Crystal  Symmetry  System  Theory  Remark  Result
amorphous InGaZnO4  -  In atom (neighbours O at 2.08, 2.10, 2.12, 2.18 and 2.29 Å; nearest metal Ga at 3.12 Å), defect-free, quenched sample 1  HSE06 ΔSCF on r2SCAN geometries  not checked against measurements; a learned potential made the glass  core-level In 3d binding-energy shift (relative to its element's mean in the defect-free film) -0.25 eV
In-Ga-Zn oxide (amorphous, 1:2:1 metal atomic ratio)  -  In atom (with a share of the trapped electrons; neighbours O at 2.07, 2.15, 2.41 and 2.58 Å; nearest metal Ga at 2.64 Å; 1.35 Å from the defect) at an O vacancy (charge 0; the missing O was bonded to 3 In and 1 Ga; nearest metals In at 1.3 Å, Ga at 2.0 Å, In at 2.4 Å, In at 2.5 Å and Zn at 3.1 Å)  r2SCAN ΔSCF  not checked against measurements; a learned potential made the glass  core-level In 3d binding-energy shift (relative to its element's mean in the defect-free film) 0.14 eV
In-Ga-Zn oxide (amorphous, 4:2:3 metal atomic ratio)  -  In atom (neighbours O at 2.10, 2.13, 2.21, 2.21, 2.23 and 2.36 Å; nearest metal Zn at 2.98 Å), defect-free, quenched sample 4  HSE06 ΔSCF on r2SCAN geometries  not checked against measurements; a learned potential made the glass  core-level In 3d binding-energy shift (relative to its element's mean in the defect-free film) -0.01 eV
amorphous In-Ga-Zn oxide (In:Ga:Zn = 10:1:1)  -  In atom (neighbours O at 2.05, 2.09 and 2.09 Å; H at 1.85 and 2.01 Å; nearest metal In at 3.36 Å; 1.66 Å from the defect) at an O vacancy holding two H (charge 0; as two H on metals; the missing O was bonded to 3 In; nearest metals In at 1.7 Å, In at 2.3 Å, In at 2.3 Å, In at 3.1 Å and In at 3.6 Å)  LAK ΔSCF on r2SCAN geometries  not checked against measurements; a learned potential made the glass  core-level In 3d binding-energy shift (relative to its element's mean in the defect-free film) 0.25 eV
In$_{2}$O$_{3}$ in the amorphous phase  -  In atom (with a share of the trapped electrons; neighbours O at 2.16, 2.20, 2.27 and 2.33 Å; nearest metal In at 2.85 Å; 4.42 Å from the defect) at interstitial H (charge -1; as a hydroxyl; nearest metals In at 2.2 Å, In at 2.4 Å, In at 2.5 Å, In at 3.0 Å and In at 3.4 Å)  LAK ΔSCF on r2SCAN geometries  not checked against measurements; a learned potential made the glass; it may ionize in a larger cell; metals trap two of the electrons, and in HSE06 such forms are almost never as stable as charge +1; without the cell's charged background, about 0.2 eV higher per unit of positive charge  core-level In 3d binding-energy shift (relative to its element's mean in the defect-free film) -0.44 eV
In-Ga-Zn oxide (amorphous, 1:3:6 metal atomic ratio)  -  In atom (neighbours O at 2.03, 2.08, 2.19, 2.46, 2.48 and 2.50 Å; nearest metal Ga at 3.16 Å), defect-free, quenched sample 4  r2SCAN ΔSCF  not checked against measurements; a learned potential made the glass  core-level In 3d binding-energy shift (relative to its element's mean in the defect-free film) 0.42 eV
wurtzite ZnO  P6$_{3}$mc, hexagonal  indium–vacancy defect pair (In$_\text{Zn}$–V$_\text{O}$), charge +1, atom: In with 3 O at 2.13 to 2.15 Å, part of the defect  PBEsol ΔSCF on r2SCAN geometries  such values missed their lab check, which had only other elements  core-level In 3d binding-energy shift (relative to In on Zn's site at charge +1) -0.29 eV
amorphous HfO2 on amorphous InGaZnO4  -  In atom (bonded to 5 O at 2.04 to 2.26 Å; 1.4 Å into the amorphous InGaZnO4 from the interface) in a stack  HSE06 ΔSCF  atoms' shifts narrowly missed their lab check; one small model of the interface  core-level In 3d binding-energy shift (relative to the mean line inside the amorphous InGaZnO4) -0.25 eV
amorphous In-Ga oxide (In:Ga = 3:1)  -  In atom (neighbours O at 2.05, 2.11, 2.12, 2.20, 2.23 and 2.27 Å; nearest metal Ga at 2.85 Å; 2.73 Å from the defect) at interstitial H (charge +1; as a hydroxyl; nearest metals In at 2.5 Å, In at 2.7 Å, In at 2.7 Å, In at 2.9 Å and In at 3.0 Å)  LAK ΔSCF on r2SCAN geometries  not checked against measurements; a learned potential made the glass; includes a lasting rearrangement of the glass; without the cell's charged background, about 0.2 eV higher per unit of positive charge  core-level In 3d binding-energy shift (relative to its element's mean in the defect-free film) -0.45 eV
amorphous indium zinc oxide with an atomic In:Zn ratio of 5:1  -  metal with a share of the trapped electrons at an O vacancy (charge 0)  HSE06 ΔSCF on r2SCAN geometries  not checked against measurements; a learned potential made the glass; most sites may ionize in a larger cell; some sites aren't minima in HSE06; some sites include a lasting rearrangement of the glass  core-level In 3d binding-energy shift (relative to its element's mean in the defect-free film, mean over 10 sites where that is In) -0.41 eV; core-level In 3d binding-energy shift (relative to its element's mean in the defect-free film, lowest of 10 sites where that is In) -0.82 eV; core-level In 3d binding-energy shift (relative to its element's mean in the defect-free film, highest of 10 sites where that is In) 0.36 eV; scatter (1σ) of the core-level In 3d binding-energy shift (over 10 sites where that is In) 0.36 eV; core-level In 3d binding-energy shift (relative to its element's mean in the defect-free film, mean over the 3 sites where it's bonded to 3 O) -0.36 eV; core-level In 3d binding-energy shift (relative to its element's mean in the defect-free film, mean over the 3 sites where it's bonded to 4 O) -0.32 eV
In-Ga-Zn oxide (amorphous, 2:1:2 metal atomic ratio)  -  In atom (neighbours O at 2.03, 2.05, 2.12, 2.23 and 2.43 Å; nearest metal Zn at 3.15 Å; 2.76 Å from the defect) at interstitial H (charge +1; as a hydroxyl; nearest metals Zn at 2.4 Å, Zn at 2.5 Å, In at 2.8 Å, Ga at 3.0 Å and In at 3.1 Å)  r2SCAN ΔSCF  not checked against measurements; a learned potential made the glass; without the cell's charged background, about 0.2 eV higher per unit of positive charge  core-level In 3d binding-energy shift (relative to its element's mean in the defect-free film) 0.43 eV
amorphous In-Zn oxide (In:Zn = 1:1)  -  In atom (with a share of the trapped electrons; neighbours O at 2.25, 2.26, 2.31, 2.33 and 2.50 Å; nearest metal Zn at 3.04 Å; 2.6 Å from the defect) at interstitial H (charge -1; as a hydroxyl; nearest metals In at 2.6 Å, Zn at 2.6 Å, In at 2.6 Å, Zn at 2.7 Å and In at 2.9 Å)  r2SCAN ΔSCF  not checked against measurements; a learned potential made the glass; it may ionize in a larger cell; metals trap two of the electrons, and in HSE06 such forms are almost never as stable as charge +1; without the cell's charged background, about 0.2 eV higher per unit of positive charge  core-level In 3d binding-energy shift (relative to its element's mean in the defect-free film) -0.31 eV
amorphous indium gallium oxide with an atomic In:Ga ratio of 1:1  -  In atom (with a share of the trapped electrons; neighbours O at 2.15, 2.19, 2.20, 2.20 and 2.50 Å; nearest metal In at 2.78 Å; 3.6 Å from the defect) at interstitial H (charge -1; as a hydroxyl; nearest metals Ga at 2.5 Å, In at 2.7 Å, Ga at 2.8 Å, In at 3.1 Å and Ga at 3.3 Å)  LAK ΔSCF on r2SCAN geometries  not checked against measurements; a learned potential made the glass; it may ionize in a larger cell; metals trap two of the electrons, and in HSE06 such forms are almost never as stable as charge +1; includes a lasting rearrangement of the glass; without the cell's charged background, about 0.2 eV higher per unit of positive charge  core-level In 3d binding-energy shift (relative to its element's mean in the defect-free film) -0.62 eV
In-Ga-Zn oxide (amorphous, 3:2:1 metal atomic ratio)  -  In atom (neighbours O at 2.12, 2.12, 2.14, 2.14 and 2.16 Å; nearest metal Zn at 3.07 Å; 2.2 Å from the defect) at an O vacancy (charge +2; the missing O was bonded to 2 In and 1 Ga; nearest metals In at 2.2 Å, Ga at 2.3 Å, In at 2.6 Å, In at 3.0 Å and Ga at 3.4 Å)  LAK ΔSCF on r2SCAN geometries  not checked against measurements; a learned potential made the glass; without the cell's charged background, about 0.2 eV higher per unit of positive charge  core-level In 3d binding-energy shift (relative to its element's mean in the defect-free film) 0.36 eV
amorphous In-Zn oxide (In:Zn = 1:2)  -  In atom (neighbours O at 2.06, 2.08, 2.17, 2.20 and 2.23 Å; nearest metal Zn at 2.90 Å), defect-free, quenched sample 2  r2SCAN ΔSCF  not checked against measurements; a learned potential made the glass  core-level In 3d binding-energy shift (relative to its element's mean in the defect-free film) 0.22 eV
amorphous In-Ga-Zn oxide (In:Ga:Zn = 3:1:2)  -  In atom (with a share of the trapped electrons; neighbours O at 2.16, 2.20, 2.30 and 2.37 Å; nearest metal In at 2.81 Å; 4.07 Å from the defect) at interstitial H (charge -1; as a hydroxyl; nearest metals In at 2.6 Å, In at 2.7 Å, In at 3.0 Å, In at 3.0 Å and In at 3.1 Å)  r2SCAN ΔSCF  not checked against measurements; a learned potential made the glass; the structure isn't a minimum in HSE06; it may ionize in a larger cell; metals trap two of the electrons, and in HSE06 such forms are almost never as stable as charge +1; includes a lasting rearrangement of the glass; without the cell's charged background, about 0.2 eV higher per unit of positive charge  core-level In 3d binding-energy shift (relative to its element's mean in the defect-free film) -0.45 eV
amorphous In-Ga-Zn oxide (In:Ga:Zn = 2:1:1)  -  In atom (neighbours O at 2.06, 2.08, 2.11 and 2.32 Å; H at 1.85 Å; nearest metal Ga at 3.14 Å; 1.84 Å from the defect) at an O vacancy holding one H (charge -1; as H on metal; the missing O was bonded to 4 In; nearest metals In at 1.9 Å, In at 2.4 Å, In at 2.7 Å, In at 2.9 Å and In at 3.5 Å)  LAK ΔSCF on r2SCAN geometries  not checked against measurements; a learned potential made the glass; it may ionize in a larger cell; metals trap two of the electrons, and in HSE06 such forms are almost never as stable as charge +1; without the cell's charged background, about 0.2 eV higher per unit of positive charge  core-level In 3d binding-energy shift (relative to its element's mean in the defect-free film) 0.15 eV
a-SiO$_{2}$/a-InGaZnO$_{4}$ stack  -  In atom (bonded to 4 O at 1.95 to 2.19 Å; 3.0 Å from the defect's centre; 0.4 Å into the amorphous SiO2 from the interface) at an O vacancy with added F (charge +1; 1.3 Å into the amorphous InGaZnO4 from the interface) in a stack  PBEsol ΔSCF on HSE06 geometries  atoms' shifts narrowly missed their lab check; one small model of the interface; includes a wider rearrangement of the stack; includes this model's interface dipole  core-level In 3d binding-energy shift (relative to the mean line inside the amorphous InGaZnO4 without the defect) 0.86 eV; initial-state part of the In 3d shift (relative to the mean line inside the amorphous InGaZnO4 without the defect) 0.57 eV; final-state (screening) part of the In 3d shift (relative to the mean line inside the amorphous InGaZnO4 without the defect) 0.29 eV
amorphous In-Ga-Zn oxide (In:Ga:Zn = 5:1:6)  -  In atom (neighbours O at 2.13, 2.22, 2.25, 2.26 and 2.31 Å; H at 1.89 Å; nearest metal Zn at 3.15 Å; 1.89 Å from the defect) at interstitial H (charge -1; as H on metal; nearest metals In at 1.9 Å, In at 2.0 Å, In at 2.2 Å, Zn at 2.9 Å and In at 3.5 Å)  LAK ΔSCF on r2SCAN geometries  not checked against measurements; a learned potential made the glass; usually not the lowest form at this charge; includes a lasting rearrangement of the glass; without the cell's charged background, about 0.2 eV higher per unit of positive charge  core-level In 3d binding-energy shift (relative to its element's mean in the defect-free film) 0.14 eV
In-Ga-Zn oxide (amorphous, 1:3:2 metal atomic ratio)  -  In atom (with a share of the trapped electrons; neighbours O at 2.10, 2.13, 2.21 and 2.39 Å; nearest metal In at 2.90 Å; 1.77 Å from the defect) at an O vacancy holding one H (charge -1; as H on metal; the missing O was bonded to 2 In and 1 Ga; nearest metals In at 1.4 Å, In at 1.8 Å, Ga at 2.3 Å, Zn at 3.4 Å and Zn at 3.4 Å)  LAK ΔSCF on r2SCAN geometries  not checked against measurements; a learned potential made the glass; metals trap two of the electrons, and in HSE06 such forms are almost never as stable as charge +1; without the cell's charged background, about 0.2 eV higher per unit of positive charge  core-level In 3d binding-energy shift (relative to its element's mean in the defect-free film) -0.32 eV
In-Ga-Zn oxide (amorphous, 3:1:1 metal atomic ratio)  -  In atom (neighbours O at 2.03, 2.03, 2.14, 2.23 and 2.23 Å; nearest metal Ga at 3.05 Å; 2.49 Å from the defect) at an O vacancy (charge +2; the missing O was bonded to 2 In and 2 Zn; nearest metals Zn at 2.2 Å, In at 2.4 Å, In at 2.5 Å, Zn at 2.7 Å and Ga at 3.4 Å)  HSE06 ΔSCF on r2SCAN geometries  not checked against measurements; a learned potential made the glass; without the cell's charged background, about 0.2 eV higher per unit of positive charge  core-level In 3d binding-energy shift (relative to its element's mean in the defect-free film) 0.38 eV
In-Ga-Zn oxide (amorphous, 4:1:1 metal atomic ratio)  -  In atom (neighbours O at 2.05, 2.15, 2.17 and 2.30 Å; H at 1.86 Å; nearest metal Zn at 3.42 Å; 1.86 Å from the defect) at an O vacancy holding one H (charge +1; as H on metal; the missing O was bonded to 2 In and 1 Ga; nearest metals In at 2.0 Å, In at 2.2 Å, Ga at 2.9 Å, In at 3.3 Å and In at 3.9 Å)  LAK ΔSCF on r2SCAN geometries  not checked against measurements; a learned potential made the glass; includes a lasting rearrangement of the glass; without the cell's charged background, about 0.2 eV higher per unit of positive charge  core-level In 3d binding-energy shift (relative to its element's mean in the defect-free film) -0.07 eV
In-Ga-Zn oxide (amorphous, 2:2:1 metal atomic ratio)  -  In atom (neighbours O at 2.06, 2.07, 2.14, 2.15, 2.37 and 2.45 Å; nearest metal Ga at 2.97 Å), defect-free, quenched sample 6  LAK ΔSCF on r2SCAN geometries  not checked against measurements; a learned potential made the glass  core-level In 3d binding-energy shift (relative to its element's mean in the defect-free film) -0.07 eV
amorphous In-Ga oxide (In:Ga = 2:1)  -  In atom (with a share of the trapped electrons; neighbours O at 2.08, 2.13, 2.19, 2.29 and 2.42 Å; nearest metal In at 3.03 Å; 2.13 Å from the defect) at an O vacancy (charge 0; the missing O was bonded to 4 In; nearest metals In at 1.9 Å, In at 2.1 Å, In at 2.2 Å, In at 2.6 Å and In at 3.6 Å)  r2SCAN ΔSCF  not checked against measurements; a learned potential made the glass; it may ionize in a larger cell  core-level In 3d binding-energy shift (relative to its element's mean in the defect-free film) -0.43 eV
a-Al$_{2}$O$_{3}$/a-In$_{3}$GaZn$_{2}$O$_{8}$ stack  -  In atom (bonded to 5 O at 2.05 to 2.18 Å; 2.5 Å from the defect's centre; 5.0 Å into the amorphous In3GaZn2O8 from the interface) at an O vacancy with added F (charge +1; 2.6 Å into the amorphous In3GaZn2O8 from the interface) in a stack  HSE06 ΔSCF  atoms' shifts narrowly missed their lab check; one small model of the interface  core-level In 3d binding-energy shift (relative to the mean line inside the amorphous In3GaZn2O8 without the defect) 0.34 eV
diamond cubic Si  Fd-3m, cubic  indium–selenium defect pair (In$_\text{Si}$–Se$_\text{Si}$), charge +1, atom: In with 3 Si at 2.50 Å and 1 Se at 2.77 Å, part of the defect  PBEsol ΔSCF on r2SCAN geometries  such values missed their lab check, which had only other elements; one k-point can split like atoms by about 0.3 eV  core-level In 3d binding-energy shift (relative to In on Si's site at charge -1) 1.12 eV
amorphous In-Ga-Zn oxide (In:Ga:Zn = 2:1:3)  -  In atom (neighbours O at 1.99, 2.03, 2.10 and 2.13 Å; nearest metal Zn at 3.16 Å; 2.36 Å from the defect) at an O vacancy (charge +2; the missing O was bonded to 1 In, 1 Ga and 2 Zn; nearest metals Zn at 2.1 Å, Zn at 2.2 Å, In at 2.4 Å, Ga at 2.5 Å and In at 3.0 Å)  LAK ΔSCF on r2SCAN geometries  not checked against measurements; a learned potential made the glass; without the cell's charged background, about 0.2 eV higher per unit of positive charge  core-level In 3d binding-energy shift (relative to its element's mean in the defect-free film) 0.01 eV
amorphous Al$_{2}$O$_{3}$ on cubic bixbyite In$_{2}$O$_{3}$(001)  -  In atom (bonded to 5 O at 2.08 to 2.25 Å; 2.5 Å from the defect's centre; 0.7 Å into the bixbyite In2O3 from the interface) at an O vacancy with added 2 F (charge 0; 0.8 Å into the amorphous Al2O3 from the interface) in a stack  HSE06 ΔSCF  atoms' shifts narrowly missed their lab check; one small model of the interface; includes a wider rearrangement of the stack  core-level In 3d binding-energy shift (relative to the mean line inside the bixbyite In2O3 without the defect) 0.51 eV
amorphous indium zinc oxide with an atomic In:Zn ratio of 1:3  -  In atom (with a share of the trapped electrons; neighbours O at 2.14, 2.17, 2.19 and 2.36 Å; nearest metal Zn at 2.94 Å; 1.86 Å from the defect) at an O vacancy (charge 0; the missing O was bonded to 1 In and 3 Zn; nearest metals Zn at 1.6 Å, Zn at 1.8 Å, In at 1.9 Å, Zn at 3.1 Å and Zn at 3.2 Å)  LAK ΔSCF on r2SCAN geometries  not checked against measurements; a learned potential made the glass; it may ionize in a larger cell  core-level In 3d binding-energy shift (relative to its element's mean in the defect-free film) -0.54 eV
In-Ga-Zn oxide (amorphous, 1:1:2 metal atomic ratio)  -  In atom (neighbours O at 2.13, 2.17, 2.18, 2.19, 2.25 and 2.26 Å; nearest metal In at 2.99 Å; 2.72 Å from the defect) at interstitial H (charge +1; as a hydroxyl; nearest metals Zn at 2.5 Å, Zn at 2.6 Å, In at 2.7 Å, In at 2.8 Å and Ga at 2.9 Å)  LAK ΔSCF on r2SCAN geometries  not checked against measurements; a learned potential made the glass; includes a lasting rearrangement of the glass; without the cell's charged background, about 0.2 eV higher per unit of positive charge  core-level In 3d binding-energy shift (relative to its element's mean in the defect-free film) 0.19 eV
In-Ga-Zn oxide (amorphous, 2:3:1 metal atomic ratio)  -  In atom (neighbours O at 2.07, 2.09, 2.18 and 2.27 Å; H at 1.79 Å; nearest metal Ga at 3.04 Å; 1.79 Å from the defect) at interstitial H (charge -1; as H on metal; nearest metals In at 1.8 Å, In at 2.1 Å, Ga at 2.9 Å, In at 3.0 Å and Ga at 3.4 Å)  r2SCAN ΔSCF  not checked against measurements; a learned potential made the glass; usually not the lowest form at this charge; without the cell's charged background, about 0.2 eV higher per unit of positive charge  core-level In 3d binding-energy shift (relative to its element's mean in the defect-free film) -0.42 eV